Computed values

## HCl-induced splitting of In(OH)2(H2O)-NH2 (InN model cluster) at its In–N bond under aqueous conditions, 1 M pre-complexed etchant, +3 explicit H2O, new metal-ligand bond forms first
r2SCAN-D4/SMD//B3LYP-D4 results
remark: this method missed its lab check; the change with temperature is unreliable; the metal has fewer neighbors than in many solids, so may react far more easily than its film; the metal may hold too few waters; ωB97M-V's barriers on metals are below measured ones
log10 of the Eyring rate per bond in s⁻¹ (80 °C, 1 mol/L of preassociated etchant): 5.8

## aqueous cleavage of the Si-O bond of SiF3-OSO2OH (a cluster model of SiO2 in sulfuric acid) by HF with H3O⁺, microsolvated by 3 additional H2O, c(preassociated etchant) = 1 mol/L, associative path
LC-ωPBE-D3(BJ)/SMD//B3LYP-D4 results
remark: this method missed its lab check; the change with temperature is unreliable
log10 of the Eyring rate per bond in s⁻¹ (80 °C, 1 mol/L of preassociated etchant): 9.0

## HF2⁻-induced Si–O scission of Si(NH2)(OH)2-OSiH3 (SiON cluster model) in water, 1 M etchant, 3 more waters treated explicitly, associative channel
ωB97M-V/C-PCM//B3LYP-D4 results
remark: this method missed its lab check; the change with temperature is unreliable; probably overstates the barrier, as another protonated group would leave first
log10 of the Eyring rate per bond in s⁻¹ (80 °C, 1 mol/L of etchant): 4.0

## aqueous Si-Si bond oxidation reaction SiH2(OH)-SiH3 + H2O2 (cluster model of silicon), 3 extra explicit H2O, [etchant] = 1 M, multistep oxidation pathway
PBE0-D3(BJ)/SMD//B3LYP-D4 results
remark: this method missed its lab check; the change with temperature is unreliable
log10 of the Eyring rate per bond in s⁻¹ (80 °C, 1 mol/L of etchant): 0.5

## aqueous cleavage of the Hf-O bond of Hf(OH)3-OTi(OH)3 (a cluster model of doped or mixed HfO2) by H3PO4, with 3 extra explicit water molecules and 1 M etchant, route where the new group first attaches to the metal
ωB97M-V/C-PCM//B3LYP-D4 results
remark: this method missed its lab check; the change with temperature is unreliable; the metal has fewer neighbors than in many solids, so may react far more easily than its film; the metal may hold too few waters; ωB97M-V's barriers on metals are below measured ones; forms with a further bridge, which can be much lower, were left out
log10 of the Eyring rate per bond in s⁻¹ (80 °C, 1 mol/L of etchant): -4.7
log10 of the Eyring rate per bond in s⁻¹ (160 °C, 1 mol/L of etchant): -1.6

## the aqueous cleavage of the Ga-Sb bond of Ga(OH)2(H2O)-SbH2 (a cluster model of GaSb) by acid hydrolysis with H3O⁺, 3 further explicit waters, etchant at 1 mol/L, hydrolysis
r2SCAN-D4/SMD//B3LYP-D4 results
remark: this method missed its lab check; the change with temperature is unreliable; the metal has fewer neighbors than in many solids, so may react far more easily than its film; the metal may hold too few waters; ωB97M-V's barriers on metals are below measured ones
log10 of the Eyring rate per bond in s⁻¹ (80 °C, 1 mol/L of etchant): -0.1
log10 of the Eyring rate per bond in s⁻¹ (160 °C, 1 mol/L of etchant): 1.3

## splitting of SiF3-OSiH3 (model cluster for SiO2) at its Si–O bond by the HF2⁻ anion together with the NH4⁺ cation in aqueous medium, microsolvated by 3 additional H2O, c(preassociated etchant) = 1 mol/L, associative path
PBE0-D3(BJ)/SMD//B3LYP-D4 results
remark: this method missed its lab check; the change with temperature is unreliable
log10 of the Eyring rate per bond in s⁻¹ (80 °C, 1 mol/L of preassociated etchant): 7.1

## aqueous reaction of OH⁻ with [B(OH)F2-OSiH3]⁻ (a cluster representing borosilicate glass) that breaks the B–O bond, extra explicit H2O: 3, etchant: 1 mol/L, mechanism: dissociative
PBE0-D3(BJ)/SMD//B3LYP-D4 results
remark: this method missed its lab check; the change with temperature is unreliable; continuum solvation is poor at so high a charge
log10 of the Eyring rate per bond in s⁻¹ (80 °C, 1 mol/L of etchant): -2.1

## aqueous cleavage of the Si-O bond of Si(OH)-O at a bridgehead of the cage Si(OSiH2O)3SiH (a cluster model of SiO2) by water, associative pathway in pure water, 3 extra explicit H2O
r2SCAN-D4/SMD//B3LYP-D4 results
remark: this method missed its lab check; the change with temperature is unreliable
log10 of the Eyring rate per bond in s⁻¹ (80 °C, in pure water): -0.5
log10 of the Eyring rate per bond in s⁻¹ (160 °C, in pure water): 0.1

## HCl-induced splitting of Ge(OH)2F-OGe(OH)3 (GeO2 model cluster) at its Ge–O bond under aqueous conditions, microsolvated by 3 additional H2O, c(preassociated etchant) = 1 mol/L, associative path
LC-ωPBE-D3(BJ)/SMD//B3LYP-D4 results
remark: this method missed its lab check; the change with temperature is unreliable
log10 of the Eyring rate per bond in s⁻¹ (80 °C, 1 mol/L of preassociated etchant): 6.4

## the aqueous cleavage of the P-O bond of PO(OH)2-OSi(OH)3 (a cluster model of phosphosilicate glass) by F⁻, 3 further explicit waters, etchant at 1 mol/L, associative path
r2SCAN-D4/SMD//B3LYP-D4 results
remark: this method missed its lab check; the change with temperature is unreliable
log10 of the Eyring rate per bond in s⁻¹ (80 °C, 1 mol/L of etchant): -3.4

## the aqueous cleavage of the Ti-N bond of Ti(OH)3-NHTi(OH)3 (a cluster model of the oxidised surface of a nitride of Ti) by H2PO4⁻, 3 further explicit waters, etchant at 1 mol/L, a path on which the metal first binds the new group
ωB97M-V/C-PCM//B3LYP-D4 results
remark: this method missed its lab check; the change with temperature is unreliable; the metal has fewer neighbors than in many solids, so may react far more easily than its film; the metal may hold too few waters; ωB97M-V's barriers on metals are below measured ones; forms with a further bridge, which can be much lower, were left out
log10 of the Eyring rate per bond in s⁻¹ (80 °C, 1 mol/L of etchant): 7.9
log10 of the Eyring rate per bond in s⁻¹ (160 °C, 1 mol/L of etchant): 9.0

## oxidation of the Ge–Si bond in the SiGe cluster model Ge(OH)3-SiH3 by H2O2 in aqueous solution, 3 extra explicit H2O, [etchant] = 1 M, multistep oxidation pathway
LC-ωPBE-D3(BJ)/SMD//B3LYP-D4 results
remark: this method missed its lab check; the change with temperature is unreliable; ωB97M-V's barriers for Ge and SiGe are far above those from measured etch rates
log10 of the Eyring rate per bond in s⁻¹ (80 °C, 1 mol/L of etchant): -6.1

## Ge–Si bond oxidation in GeH2(SiH3)-SiH3 (SiGe model cluster) by aqueous HO2⁻, etchant conc. 1 M, multistep oxidation, 0 extra explicit H2O
DLPNO-CCSD(T)/CBS//B3LYP-D4 plus ωB97M-V/SMD solvation results
remark: this method missed its lab check; the change with temperature is unreliable; with so few waters the separated reactants lie too high, so the etchant seems too reactive; ωB97M-V's barriers for Ge and SiGe are far above those from measured etch rates
log10 of the Eyring rate per bond in s⁻¹ (80 °C, 1 mol/L of etchant): 7.5

## aqueous cleavage of the Si-C bond of Si(OH)3-CH2NH2 (a cluster model of a low-k film, as made or after a plasma) by acid hydrolysis with H3O⁺, 1 M etchant, 3 more waters treated explicitly, associative channel
r2SCAN-D4/SMD//B3LYP-D4 results
remark: this method missed its lab check; the change with temperature is unreliable
log10 of the Eyring rate per bond in s⁻¹ (80 °C, 1 mol/L of etchant): -9.8
log10 of the Eyring rate per bond in s⁻¹ (160 °C, 1 mol/L of etchant): -5.7

## H3PO4-aided aqueous reaction of water with the SiO2 model cluster Si(OH)2F-OSiH3 that breaks the Si–O bond, 1 M etchant, 3 more waters treated explicitly, associative channel
r2SCAN-D4/SMD//B3LYP-D4 results
remark: this method missed its lab check; the change with temperature is unreliable
log10 of the Eyring rate per bond in s⁻¹ (80 °C, 1 mol/L of etchant): 4.1
log10 of the Eyring rate per bond in s⁻¹ (160 °C, 1 mol/L of etchant): 3.8

## aqueous cleavage of the Si-H bond of Si(OSiH3)3-H (a cluster model of silicon's native oxide) by OH⁻ with N(CH3)4⁺, microsolvated by 3 additional H2O, c(preassociated etchant) = 1 mol/L, associative path
LC-ωPBE-D3(BJ)/SMD//B3LYP-D4 results
remark: this method missed its lab check; the change with temperature is unreliable
log10 of the Eyring rate per bond in s⁻¹ (80 °C, 1 mol/L of preassociated etchant): 3.8

## cleavage of the Hf–O bond by aqueous OH⁻ in the Hf(OH)3-OHf(OH)3 cluster model of HfO2, explicit solvation by 4 extra waters, 1 molar etchant, hydrolytic mechanism
ωB97M-V/C-PCM//B3LYP-D4 results
remark: this method missed its lab check; the change with temperature is unreliable; the metal has fewer neighbors than in many solids, so may react far more easily than its film; the metal may hold too few waters; ωB97M-V's barriers on metals are below measured ones; forms with a further bridge, which can be much lower, were left out
log10 of the Eyring rate per bond in s⁻¹ (80 °C, 1 mol/L of etchant): 2.8

## aqueous cleavage of the Sn-O bond of Sn(CH3)(OH)2-OSn(OH)2CH3 (a cluster model of a tin-oxo resist) by HF2⁻, with 3 extra explicit water molecules and 1 M etchant, route where the new group first attaches to the metal
PBE0-D3(BJ)/SMD//B3LYP-D4 results
remark: this method missed its lab check; the change with temperature is unreliable; the metal has fewer neighbors than in many solids, so may react far more easily than its film; the metal may hold too few waters; ωB97M-V's barriers on metals are below measured ones; forms with a further bridge, which can be much lower, were left out
log10 of the Eyring rate per bond in s⁻¹ (80 °C, 1 mol/L of etchant): 8.7

## Si(NH2)3-NHSi(NH2)3 + H3O⁺ acid hydrolysis reaction in water (Si–N cleavage, silicon nitride cluster model), 1 M etchant, 3 more waters treated explicitly, associative channel
LC-ωPBE-D3(BJ)/SMD//B3LYP-D4 results
remark: this method missed its lab check; the change with temperature is unreliable; probably overstates the barrier, as another protonated group would leave first; another path, with a much lower barrier, may be taken instead; ωB97M-V's Si-N barriers are far below those from measured etch rates
log10 of the Eyring rate per bond in s⁻¹ (80 °C, 1 mol/L of etchant): 4.7
log10 of the Eyring rate per bond in s⁻¹ (160 °C, 1 mol/L of etchant): 6.3

## reaction in which HF2⁻, accompanied by NH4⁺, splits the Si–N bond of the silicon nitride model fragment Si(NHSiH3)3-NH2 in an aqueous medium, microsolvated by 3 additional H2O, c(preassociated etchant) = 1 mol/L, associative path
r2SCAN-D4/SMD//B3LYP-D4 results
remark: this method missed its lab check; the change with temperature is unreliable; ωB97M-V's Si-N barriers are far below those from measured etch rates
log10 of the Eyring rate per bond in s⁻¹ (80 °C, 1 mol/L of preassociated etchant): 7.4

## aqueous cleavage of the Si-O bond of Si((CH2)3NH2)(OH)2-OSiH3 (a cluster model of a low-k film or a silane's monolayer) by F⁻, 1 M etchant, 3 more waters treated explicitly, associative channel
r2SCAN-D4/SMD//B3LYP-D4 results
remark: this method missed its lab check; the change with temperature is unreliable
log10 of the Eyring rate per bond in s⁻¹ (80 °C, 1 mol/L of etchant): 1.1

## wet-etch reaction in which aqueous HF2⁻ breaks the Si-Si bond of silicon modeled as a SiHF2-SiH3 cluster, 1 M etchant, 3 more waters treated explicitly, associative channel
LC-ωPBE-D3(BJ)/SMD//B3LYP-D4 results
remark: this method missed its lab check; the change with temperature is unreliable
log10 of the Eyring rate per bond in s⁻¹ (80 °C, 1 mol/L of etchant): -0.6

## aqueous cleavage of the Si-O bond of SiF2-O in the ring SiF2O(SiH2O) (a cluster model of strained SiO2) by F⁻, 1 M etchant, 3 more waters treated explicitly, associative channel
PBE0-D3(BJ)/SMD//B3LYP-D4 results
remark: this method missed its lab check; the change with temperature is unreliable; rough, as its top isn't a saddle
log10 of the Eyring rate per bond in s⁻¹ (80 °C, 1 mol/L of etchant): 5.5

## cleavage of the Si–O bond by aqueous OH⁻ in the SiF3-OSiF3 cluster model of SiO2, 1 M etchant, 3 more waters treated explicitly, associative channel
r2SCAN-D4/SMD//B3LYP-D4 results
remark: this method missed its lab check; the change with temperature is unreliable
log10 of the Eyring rate per bond in s⁻¹ (80 °C, 1 mol/L of etchant): 5.7

## the aqueous cleavage of the Si-C bond of SiF3-CH3 (a cluster model of a low-k organosilicate) by H3PO4, 3 further explicit waters, etchant at 1 mol/L, associative path
PBE0-D3(BJ)/SMD//B3LYP-D4 results
remark: this method missed its lab check; the change with temperature is unreliable
log10 of the Eyring rate per bond in s⁻¹ (80 °C, 1 mol/L of etchant): -11.7
log10 of the Eyring rate per bond in s⁻¹ (160 °C, 1 mol/L of etchant): -9.1

## the aqueous cleavage of the Si-N bond of Si(NH2)3-NHSiH3 (a cluster model of silicon nitride) by H2SO4, 3 further explicit waters, etchant at 1 mol/L, its parts already together, associative path
ωB97M-V/C-PCM//B3LYP-D4 results
remark: this method missed its lab check; the change with temperature is unreliable; probably overstates the barrier, as another protonated group would leave first; ωB97M-V's Si-N barriers are far below those from measured etch rates
log10 of the Eyring rate per bond in s⁻¹ (80 °C, 1 mol/L of preassociated etchant): 3.7
log10 of the Eyring rate per bond in s⁻¹ (160 °C, 1 mol/L of preassociated etchant): 5.2

## the aqueous cleavage of the Si-O bond of SiF2-O in the ring SiF2O(SiH2O) (a cluster model of strained SiO2) by water, 3 further explicit waters, in pure water, associative path
ωB97M-V/C-PCM//B3LYP-D4 results
remark: this method missed its lab check; the change with temperature is unreliable; rough, as its top isn't a saddle
log10 of the Eyring rate per bond in s⁻¹ (80 °C, in pure water): 7.4
log10 of the Eyring rate per bond in s⁻¹ (160 °C, in pure water): 7.2

## Si-C bond-breaking step in wet etching of low-k SiCOH (modeled by the Si(OSiH3)3-CH3 cluster) by aqueous HF2⁻, 1 M etchant, 3 more waters treated explicitly, associative channel
DLPNO-CCSD(T)/CBS//B3LYP-D4 plus ωB97M-V/SMD solvation results
remark: this method missed its lab check; the change with temperature is unreliable
log10 of the Eyring rate per bond in s⁻¹ (80 °C, 1 mol/L of etchant): -13.6

## the aqueous cleavage of the Si-C bond of Si(OH)F2-CH2SiH3 (a cluster model of SiC or SiCO) by HF2⁻, 3 further explicit waters, etchant at 1 mol/L, associative path
LC-ωPBE-D3(BJ)/SMD//B3LYP-D4 results
remark: this method missed its lab check; the change with temperature is unreliable; B3LYP-D4 and ωB97M-V disagree, so the saddle may be misplaced
log10 of the Eyring rate per bond in s⁻¹ (80 °C, 1 mol/L of etchant): -6.1

## aqueous-phase Si–Si bond scission by water (aided by NH3) in the SiH(SiH3)2-SiH3 cluster model of Si, 1 M etchant, 3 more waters treated explicitly, associative channel
LC-ωPBE-D3(BJ)/SMD//B3LYP-D4 results
remark: this method missed its lab check; the change with temperature is unreliable
log10 of the Eyring rate per bond in s⁻¹ (80 °C, 1 mol/L of etchant): -5.4

## the aqueous cleavage of the Si-Si bond of Si(OH)-Si across the dimer of a nine-atom cage cut from Si(100) and capped with H (a cluster model of silicon) by HF2⁻, 3 further explicit waters, etchant at 1 mol/L, associative path
LC-ωPBE-D3(BJ)/SMD//B3LYP-D4 results
remark: this method missed its lab check; the change with temperature is unreliable
log10 of the Eyring rate per bond in s⁻¹ (80 °C, 1 mol/L of etchant): 1.7